{"formula": "tetragonal CdAu2Br4", "sg": "I-42m", "xc": "HSE06", "theoretical smallest direct band-gap energy E_g,dir [eV]": 1.67, "theoretical energy gap including spin-orbit interaction [eV]": 1.55, "theoretical minimum direct band gap with spin-orbit coupling [eV]": 1.55}
{"formula": "Sr2Cu(BO3)2", "sg": "P21/c", "xc": "HSE06", "theoretical smallest direct band-gap energy E_g,dir [eV]": 4.32}
{"formula": "HoAgTe2", "sg": "P-421m", "xc": "GW (G₀W₀@r2SCAN)", "remark": "4f levels left out", "theoretical smallest direct band-gap energy E_g,dir [eV]": 1.71, "quasiparticle residue at the top of the valence band": 0.78, "quasi-particle pole strength at the conduction band bottom": 0.79, "theoretical energy gap including spin-orbit interaction [eV]": 1.59, "theoretical minimum direct band gap with spin-orbit coupling [eV]": 1.64}
{"formula": "trigonal P2TeO6F2", "sg": "P-3", "xc": "HSE06", "theoretical smallest direct band-gap energy E_g,dir [eV]": 5.07, "theoretical energy gap including spin-orbit interaction [eV]": 4.67, "theoretical minimum direct band gap with spin-orbit coupling [eV]": 4.67}
{"formula": "monoclinic Co2V2O5(SeO3)2", "sg": "P21/m", "xc": "HSE06", "theoretical smallest direct band-gap energy E_g,dir [eV]": 2.83}
{"formula": "(CH3NH3)2NaRuBr6", "sg": "C2/m", "xc": "r2SCAN+rVV10", "theoretical smallest direct band-gap energy E_g,dir [eV]": 0.58}
{"formula": "Co2(PO4)(OH)", "sg": "Pnnm", "xc": "r2SCAN+U", "theoretical smallest direct band-gap energy E_g,dir [eV]": 3.16}
{"formula": "orthorhombic Rb5Te2I2", "sg": "Cmce", "xc": "r2SCAN+rVV10", "theoretical smallest direct band-gap energy E_g,dir [eV]": 1.40, "theoretical energy gap including spin-orbit interaction [eV]": 0.74}